{"compound": "Ga₂Rh₂Sr", "space_group": "Fddd", "method": "mBEEF", "remark": "doubtful: it includes the strain energy of another functional's geometry", "formation energy [eV/atom]": -0.82}
{"compound": "Ir6Cu3AlIn2", "space_group": "C2/m", "method": "DFT-PBEsol", "bulk modulus [GPa]": 226}
{"compound": "As3SeS2Cl3", "space_group": "P1", "system": "P1 order with 53% unlike pairs", "method": "DFT (LDA)", "remark": "doubtful: it includes the strain energy of another functional's geometry", "formation energy [eV/atom]": -0.59}
{"compound": "Co4RuNi", "space_group": "P-6m2", "method": "DFT-PBEsol", "density of states within about 0.2 eV of the Fermi level [states/eV per atom]": 0.979, "spin polarisation near the Fermi level [%]": -39.97, "shear modulus (Hill average) [GPa]": 121.9, "Young's modulus (Hill average) [GPa]": 314.6, "elastic constant C11 [GPa]": 426.5, "elastic constant C12 [GPa]": 189.1}
{"compound": "Co3Pb", "space_group": "Cmcm", "method": "WC", "calculated band gap [eV]": 0.00}
{"compound": "Al₃As₂Sb", "space_group": "Immm", "method": "hybrid DFT (HSE06)", "elastic Debye temperature [K]": 353.6}
{"compound": "Y4HfRh5", "space_group": "P4/mmm", "system": "+0.5% uniaxial strain along [001]", "method": "DFT (r2SCAN)", "density of states within about 0.2 eV of the Fermi level [states/eV per atom]": 0.462, "uniaxial stress, positive in tension [GPa]": 0.861}
{"compound": "CsTlSnF6", "space_group": "P312", "method": "hybrid DFT (HSE06)", "calculated band gap [eV]": 6.10}
{"compound": "Sn₇Gd₃", "space_group": "Cmmm", "method": "MACE-MPA-0 (machine-learned potential)", "shear modulus (Hill average) [GPa]": 34.34, "Young's modulus (Hill average) [GPa]": 85.20, "Poisson's ratio (Hill average)": 0.241, "longitudinal speed of sound in a polycrystal [km/s]": 3.518, "transverse speed of sound in a polycrystal [km/s]": 2.056, "elastic Debye temperature [K]": 227.3}
{"compound": "BiHfMg₂O₆", "space_group": "R3", "system": "biaxially strained by -1.2% in the (0001) plane", "method": "DFT-PBEsol", "density of states within about 0.2 eV of the Fermi level [states/eV per atom]": 0.480, "energy relative to the unstrained cell [meV/atom]": 3.400, "mean in-plane stress, positive in tension [GPa]": -3.622}
{"compound": "NbTaLa₂O₈", "space_group": "C2", "system": "biaxially strained by +0.8% in the (100) plane", "method": "SCAN", "calculated smallest direct gap [eV]": 4.519}
{"compound": "C₈H₆Br₄", "space_group": "P-1", "method": "r2SCAN+D3(BJ)", "formation energy [eV/atom]": -0.12}
{"compound": "Ca2LaIn9", "space_group": "I4/mmm", "system": "I4/mmm order with 56% unlike pairs", "method": "DFT (r2SCAN)", "density [g/cm³]": 6.628, "mean distance to the nearest neighbour [Å]": 3.297, "lattice constant a [Å]": 6.689, "lattice constant c [Å]": 28.05}
{"compound": "Sn₂LaKO₆", "space_group": "P4/mmm", "system": "uniaxial [100] strain of -1.2%", "method": "vdW-DF-cx", "remark": "doubtful", "hole mass (harmonic mean over directions) [m_e]": 2.333}
{"compound": "Ge₅S₃Se₆Te", "space_group": "P3m1", "method": "N12", "density of states within about 0.4 eV of the Fermi level [states/eV per atom]": 0.337}
{"compound": "NiCoFe₅Mn", "space_group": "Immm", "system": "biaxially strained by -3% in the (001) plane", "method": "MEAM (force field)", "energy relative to the unstrained cell [meV/atom]": 6.979, "mean in-plane stress, positive in tension [GPa]": -2.478}
{"compound": "Zn4S2SeTe", "space_group": "P3m1", "system": "-1% uniaxial strain along [0001]", "method": "DFT (r2SCAN)", "mean transverse strain [%]": 0.231}
{"compound": "W₃VSe₈", "space_group": "Pmm2", "system": "-1.5% equibiaxial strain in (010), other strain components zero", "method": "rev-vdW-DF2", "density of states within about 0.4 eV of the Fermi level [states/eV per atom]": 0.360, "energy relative to the unstrained cell [meV/atom]": 6.614, "mean in-plane stress, positive in tension [GPa]": -3.529}
{"compound": "MgC₂", "space_group": "P4₂/mnm", "method": "hybrid DFT (HSE06)", "lattice constant a [Å]": 3.926, "lattice constant c [Å]": 4.943, "density [g/cm³]": 2.107, "mean distance to the nearest neighbour [Å]": 1.547, "shortest distance from Mg to its first shell of neighbours [Å]": 2.154, "longest distance from Mg to its first shell of neighbours [Å]": 2.154, "experimental value": "a = 3.92, c = 5.02 Å (tetragonal), density 2.07 g/cm³ (tetragonal)"}
{"compound": "Mn₂AgSbTe₄", "space_group": "I-42m", "method": "DFT-PBEsol", "remark": "not the ground state", "lowest optical phonon at the zone centre (negative if imaginary) [cm⁻¹]": 32.59}
{"compound": "WIn₆O₁₂", "space_group": "R-3", "system": "uniaxial [0001] strain of +3.6%", "method": "HSE06@PBE", "calculated band gap [eV]": 3.39}
{"compound": "Co₄TaTi₃", "space_group": "R-3m", "method": "DFT-PBEsol", "formation energy [eV/atom]": -0.34}
{"compound": "BiSnTl", "space_group": "I4mm", "method": "MACE-MPA-0 (machine-learned potential)", "formation energy [eV/atom]": 0.01}
{"compound": "Cu₂Cr", "space_group": "I4/mmm", "system": "at the lattice parameters of CrAu₂", "method": "BLYP", "density of states within about 0.4 eV of the Fermi level [states/eV per atom]": 0.531, "largest spin moment on one atom [μB]": 3.808}
{"compound": "SnAg₂Cl₆", "space_group": "R-3", "method": "DFT (r2SCAN)", "remark": "doubtful: it includes the strain energy of another functional's geometry", "formation energy [eV/atom]": -0.93}
{"compound": "LuSb2O4Cl", "space_group": "P4/mmm", "method": "hybrid DFT (HSE06)", "mean electron effective mass [m_e]": 0.28}
{"compound": "NpF3", "space_group": "P63/m", "method": "PBEsol+SOC", "net magnetic moment [μB/atom]": 0.92}
{"compound": "AuPtAs₂", "space_group": "P-3m1", "method": "DFT (r2SCAN)", "formation energy [eV/atom]": -0.09}
{"compound": "ZnMo₃", "space_group": "Pm-3n", "method": "DFT-PBEsol", "formation energy [eV/atom]": 0.02}
{"compound": "Ni₂PdPtMn₂", "space_group": "P4/mmm", "system": "under 4 GPa pressure", "method": "PBEsol+SOC", "density of states within about 0.2 eV of the Fermi level [states/eV per atom]": 1.065, "largest spin moment on one atom [μB]": 3.504, "largest orbital moment on one atom, in size [μB]": 0.039}
{"compound": "ZrBi₂PbO₆", "space_group": "R3", "method": "DFT-PBEsol", "hole mass (harmonic mean over directions) [m_e]": 0.956}
{"compound": "C₁₄H₁₄N₄O₆", "space_group": "P-1", "system": "uniaxial [010] strain of +2.4%", "method": "r2SCAN+D3(BJ)", "energy relative to the unstrained cell [meV/atom]": 0.243, "uniaxial stress, positive in tension [GPa]": 0.407}